| compound | symmetry | case | theory | remark | result |
|---|---|---|---|---|---|
| bare Ru(0001) slab | - | Si atom (in C8H20N2Si; bonded to 2 N, and to 2 Ru of the surface) of reacted SiH2(NHtBu)2 (split into C8H21N2Si (on Ru) and H (on Ru)), adsorbed at a surface density of 0.63 × 10¹⁴ per cm² | r2SCAN on r2SCAN+rVV10 geometries | other products may be lower | ground-state Bader charge of Si 2.13 e; Bader charge of Si with the core hole (hole charge included) 1.37 e; ΔN_Bader of the adsorbate (core-hole state minus ground state, overestimates charge transfer) 1.49 |
| gas-phase reaction WOF4 + NH3 → WOF3(NH2) + HF | - | - | ωB97M(2)//PBE0-D3(BJ) | not checked against measurements; the barrier from the reactants' complex may be much higher | one-step activation enthalpy at 298 K relative to the separated reactants 71.8 kJ/mol |
| dissociation of adsorbed CH3C(CH3)CH3 into adsorbed CH3C(CH2)CH3 and H on the N/Ti-terminated TiN(100) surface | - | - | rev-vdW-DF2 | not checked against measurements | reaction energy for separately adsorbed reactants and products 0.58 eV |
| reaction Ti(CH3CH(CH3)O)2* + H* → Ti(CH3CH(CH3)O)* + CH3CH(CH3)OH* on Si-terminated C49-TiSi2(021) (axes a < c < b) | - | - | optB88-vdW//rev-vdW-DF2 | this method puts whole depositions too far uphill; the surface itself rearranges | reaction energy for separately adsorbed reactants and products 1.36 eV |
| InGaZnO4 | P2/m | Zn on In's site, with its cations ordered, on the In site with 6 O neighbours at a mean 2.19 Å, net spin 1 μB at charge 0 and 0 μB at charge -1, in a metastable form at charge -1 | HISS | such values missed their lab check | vertical emission energy for recombination of a conduction band electron with the defect in charge state 0 1.64 eV; vertical defect-to-conduction-band transition energy, initial charge -1 3.99 eV; vertical emission energy for recombination of a valence band hole with the defect in charge state -1 0.05 eV; vertical photoionization energy for hole emission from charge state 0 2.41 eV |
| β-gallia | - | Fe_Ga defect, charge 0, spin 5/2, on the Ga site with 6 O at a mean 2.00 Å, about Cs symmetry, nucleus: O with 3 Ga at 1.86 to 2.07 Å and 1 Fe at 2.12 Å, 2.12 Å from the atom with the most spin, mean of 2 alike | DFT-HSE06 | - | N_p↑ − N_p↓ in the atom's PAW sphere 0.056 electrons |
| the second transition state in the aqueous cleavage of the Si-H bond of SiF3-H by HF2⁻ | - | 3 further explicit waters, etchant at 1 mol/L, associative path; at this point: Si-F forms and 2 H transfers | ωB97M-V/SMD//B3LYP-D4 | - | Wiberg bond index (WBI) for the Si-H bond to the departing group 0.80; IAO atomic charge at the Si centre 1.78 e; IAO partial charge of the leaving hydrogen atom -0.29 e; WBI of the forming Si–F bond 0.18 |
| [Cu(H2O)6]²⁺ + C2H8N2 = [Cu(C2H8N2)(H2O)3]²⁺ + 3 H2O (aqueous) | - | ligand, in any protonation state: ethylenediamine | r2SCAN-D4/SMD//B3LYP-D4 with no outer waters | the same calculation in ωB97M-V/SMD missed its lab check; the method's mean absolute error on like measurements is 8.8 log units | log10 of the complex formation constant at 25 °C 19.8 |
| monoclinic hafnium dioxide | - | La_Hf-Va_O associate, defect charge 0, S = 1/2, O position (3 × Hf, d_avg = 2.08 Å), ~C1 point symmetry | r2SCAN on HSE06 geometries | - | integrated spin density summed over all Hf sites 0.49 electrons; integrated spin density summed over all La sites 0.20 electrons; integrated spin density summed over all O sites 0.31 electrons |
| the gas-phase reaction W(NEt2)5 → W(NHEt)(NEt2)4 + C2H4 | - | - | PBE0-D3(BJ) | - | imaginary frequency of the transition state (absolute value) 916 cm-1; r‡(C···H), breaking 1.690 Å; r‡(N···C), breaking 1.531 Å; d(N-H) of the forming bond in the transition state 1.152 Å |
| Si-terminated fluorite NiSi2(111) / 4 atomic planes of hcp Ru(0001) / Si-terminated fluorite NiSi2(111) junction | - | stack listed bottom to top, 7:13:7 surface unit cells, maximum strain 2.2%, twist between close-packed rows of successive crystals 5° then 5°, leads aligned | DFT-PBEsol | the same calculation in r2SCAN missed its lab check; an idealized interface | adhesion work at the Ru/top NiSi2 interface 3.82 J/m² |
| polar orthorhombic (Pca21) ZrO2 with Ce on 6.25% of the cation sites | - | coherent with the (111) plane of the polar phase at -1% biaxial strain, in its own most stable orientation, one SQS supercell (Zr30Ce2O64) | HSE06 on r2SCAN+rVV10 geometries | not checked against measurements | total energy relative to the ferroelectric orthorhombic (Pca2_1) film 0.0 meV per formula unit |
| methyl-functionalized amorphous SiO2 (model of SiOCH) with 2.8 Si-CH3/nm² and 1.4 OH/nm² | - | reaction RuCpEt(CO)2 → Ru(C5H5)Et(CO)* + CO (RuCpEt(CO)2 = dicarbonyl(cyclopentadienyl)(ethyl)ruthenium) at a full inhibitor layer of (dimethylamino)trimethylsilane (bound by SiMe3(NMe2) + H* → SiC3H9* + C2H7N; 0.7 per nm²), 1.45 nm² of surface per supercell | HSE06-D3(BJ)//r2SCAN+rVV10 | not checked against measurements; one patch of a glass that a learned potential made; the separated products may be too high; the slab may have a lower form | overall reaction energy, separated reactants to separated products 1.63 eV |
| BaIr2Si2 | P21/c | r2SCAN structure, axes b < c < a | r2SCAN with spin–orbit coupling + Boltzmann transport with a constant relaxation time | the same calculation in r2SCAN missed its lab check on Hall coefficients for a constant mean free path; so anisotropic that a polycrystal's value can lie far from the mean | low-field ordinary Hall constant at 295 K, averaged over field directions (positive if hole-like) 1.53 ×10⁻¹⁰ m³/C |
| the gas-phase insertion HfCl4 + SiH2 → Hf(SiH2Cl)Cl3 | - | - | collision theory for hard spheres 5 Å across | not checked against measurements; no saddle was found, and the real rate may be far lower; may be far slower at low pressure | log10 of an upper limit on the rate constant (cm³ molecule⁻¹ s⁻¹) at 100 °C in the high-pressure limit -9.4; log10 of an upper limit on the rate constant (cm³ molecule⁻¹ s⁻¹) at 200 °C in the high-pressure limit -9.3; log10 of an upper limit on the rate constant (cm³ molecule⁻¹ s⁻¹) at 300 °C in the high-pressure limit -9.3; log10 of an upper limit on the rate constant (cm³ molecule⁻¹ s⁻¹) at 400 °C in the high-pressure limit -9.2 |
| gaseous InH2(OEt) | - | name: ethoxodihydridoindium | PBE0-D3(BJ)//ωB97X-D3(BJ) | not checked against measurements | vertical ionization energy 9.31 eV; adiabatic ionization energy 8.46 eV; EA_v 0.19 eV; adiabatic electron affinity (AEA) 0.74 eV; first VDE of the corresponding monoanion 1.54 eV |
| isolated neutral Si–Zr atom pair | - | CM-frame energies, classical scattering off the repulsive wall of the lowest electronic state found | scalar-relativistic r2SCAN | not checked against measurements | momentum-transport cross section for collisions at 100 eV 3.86 Å²; momentum-transport cross section for collisions at 300 eV 2.27 Å²; momentum-transport cross section for collisions at 1000 eV 1.08 Å²; momentum-transport cross section for collisions at 3000 eV 0.512 Å² |
| e + CHBrI2 → Br + CHI2+ + 2e (dissociative ionization, gas phase) | - | - | CCSD(T)//ωB97X-D3(BJ) | - | thermodynamic threshold (T = 0 K) 10.19 eV |
| amorphous In-Ga-Zn-O (In:Ga:Zn = 5:1:6) | - | In atom (neighbours O at 2.12, 2.18, 2.24, 2.26 and 2.30 Å; H at 1.85 Å; nearest metal In at 3.09 Å; 1.85 Å from the defect) at an O vacancy holding one H (charge +1; as H on metal; the missing O was bonded to 3 In; nearest metals In at 2.1 Å, In at 2.3 Å, In at 2.6 Å, In at 2.9 Å and In at 3.3 Å) | DFT-r2SCAN | not checked against measurements; a learned potential made the glass; without the cell's charged background, about 0.2 eV higher per unit of positive charge; with the core hole its sign may differ | In 1s XPS binding energy shift (initial-state approximation) referenced to the mean of all In sites in the defect-free film 0.31 eV; initial-state In 1s core-level binding energy shift relative to the same atom in the defect-free structure 0.36 eV |
| Mo(110) (clean surface) | - | reaction Mo(PhEt)2 → C16H19Mo* + H* (by C-H scission; Mo(PhEt)2 = bis(ethylbenzene)molybdenum), 1.12 nm² of surface per supercell | optB88-vdW//r2SCAN+rVV10 | r2SCAN+rVV10 missed its lab check on barriers; a lower path may exist; crowded by its periodic images; the adsorbed molecule has a nearly broken bond | reaction barrier from the adsorbed state 0.36 eV |
| the Σ3 (111)[1-10] symmetric tilt grain boundary (coherent twin) in fcc Ir | - | - | PBEsol with spin–orbit coupling + Landauer transport | the same calculation in r2SCAN missed its lab check | specific resistance 0.139 fΩ m²; mean electron reflection probability 20.1 %; ballistic Landauer conductance per unit area 1.450 ×10¹⁵ S/m² |
| O vacancy near the SiO2/4H-SiC(1-100) interface | - | d = 5.5 Å from interface 2 into a-SiO2, local coordination 2 × Si | DFT-HSE06 | one site in one model; this method missed its lab check | (+2/0) charge transition level above the VBM of 4H-SiC 0.53 eV; depth of the +2/0 charge transition level below the conduction band edge of 4H-SiC 2.61 eV; (+2/0) charge transition level above the a-SiO2 VBM 2.88 eV; thermodynamic transition level (+2/0), energy below the conduction band minimum of amorphous SiO2 4.59 eV |
| e + InOI → O + InI+ + 2e (dissociative ionization, gas phase) | - | - | ωB97M-V//ωB97X-D3(BJ) | not checked against measurements | thermodynamic threshold (T = 0 K) 10.98 eV |
| substitution of C3H4N2 for H2O in aqueous [Ru(H2O)6]²⁺ to form [Ru(C3H4N2)(H2O)5]²⁺ | - | ligand, in any protonation state: pyrazole | r2SCAN-D4/SMD//B3LYP-D4 with 12 explicit outer waters | the same calculation in ωB97M-V/SMD missed its lab check; the method's mean absolute error on like measurements is 1.9 log units; a structure keeps a stray imaginary mode | log10 of the complex formation constant at 25 °C 11.5 |
| ZnO (zinc(II) oxide) | - | Bi_Zn defect, q = +1 | DFT-r2SCAN | - | 4-atom average of the O net atomic charge (Bader) at 2.2 Å from the defect center -1.25 e; Q_O (Bader, single atom at r = 3.1 Å from the defect centre) -1.29 e; 10-atom average of the Zn net atomic charge (Bader) at 3.3 Å from the defect center 1.27 e |
| Cu(111) (clean surface) | - | reaction Hf(NMe2)4 → C8H23HfN4* + H* (by C-H scission; Hf(NMe2)4 = tetrakis(dimethylamido)hafnium) at a full inhibitor layer of HCOOH (bound by HCOOH → CHO2* + ½ H2; 6.7 per nm²), 1.48 nm² surface unit cell, gas-phase pressure of 10 Pa | transition-state theory on rev-vdW-DF2//r2SCAN+rVV10 | not checked against measurements; an unconfirmed saddle; assumes that the H is carried off; the inhibitors move aside, over an unknown barrier; with estimated vibrations | base-10 logarithm of the per-site net rate in s⁻¹ at 150 °C, assuming no competing reactions -3.3; base-10 logarithm of the per-site net rate in s⁻¹ at 250 °C, assuming no competing reactions -3.7; base-10 logarithm of the per-site net rate in s⁻¹ at 350 °C, assuming no competing reactions -3.9 |
| adsorbate-free Pt(111) | - | one impact of a neutral 6.8 eV Xe atom, incident angle 30° (0° = normal), undeflected path 1.27 Å from one Pt and 1.59 Å from a second, both in the top layer, sample at 0 K, depths referenced to the topmost host atom, negative outward | r2SCAN molecular dynamics | one trajectory, not a mean | nearest-neighbor distance of the projectile at t = 1.3 fs 4.46 Å; nearest-neighbor distance of the projectile at t = 24 fs 3.89 Å; nearest-neighbor distance of the projectile at t = 44.4 fs 3.42 Å; nearest-neighbor distance of the projectile at t = 65 fs 2.83 Å; nearest-neighbor distance of the projectile at t = 86.9 fs 2.30 Å; nearest-neighbor distance of the projectile at t = 103.1 fs 2.16 Å |
| the gas-phase dissociation SnMe(SiH3) → SnMe + SiH3 | - | - | ωB97M-V//ωB97X-D3(BJ) | not checked against measurements | energy required to break the bond at T = 0 K 2.20 eV |
| cyclo[C(CH2CH3)CH2CH2CH2CH]* → cyclo[C(CH2CH3)CH2CH2CHCH]* + H* on Ni/Si-terminated NiSi(111) | - | - | RPBE//rev-vdW-DF2 | - | activation energy from the adsorbed reactant 1.27 eV; apparent activation energy relative to the gas-phase reactant 1.05 eV |
| transition state of the gas-phase protolysis Ni(CH2CHCH2)Cp + CH3OH → Ni(CH3O)Cp + CH3CHCH2 | - | via the spin-triplet route | ωB97X-D3(BJ) | - | Ni-C distance (breaking bond) 2.17 Å; Mayer bond order of the scissile nickel–carbon bond 0.74; H-O distance (breaking bond) 1.20 Å; Mayer bond order of the scissile hydrogen–oxygen bond 0.42; interatomic distance R(Ni-O) of the incipient bond 1.92 Å; Mayer bond order (MBO) of the Ni–O bond being formed 0.50 |
| C4H5NO4²⁻(aq) | - | singlet; ligand, in any protonation state: L-aspartate | ωB97M-V/SMD//B3LYP-D4 with 12 explicit outer waters | - | avg. total IAO charge on outer H₂O -0.73 e |
| BP (boron phosphide) | F-43m, #216 | twinned slab bounded by two (111) twin boundaries three interplanar spacings apart, for the pair of interfaces, repeat distance 55 Å | TASK on r2SCAN geometries | not checked against measurements; a shift away from the gap comes only from the repetition | computed band gap reduction 0.003 eV; ΔE_VBM (E_VBM minus that of the perfect crystal) 0.043 eV; conduction band offset relative to the perfect crystal (positive upward) 0.040 eV |